Calculated properties

Within r²SCAN+rVV10, Ta3O2 (Aem2) is found to have a transmittance of daylight through a film 10 nm thick of 22 %, a plasmonic quality −ε1/ε2 at 1064 nm of 0.00, a reflectance at 1064 nm of 48 % and a contrast of the reflectance between polarisations at 1064 nm of 1 points.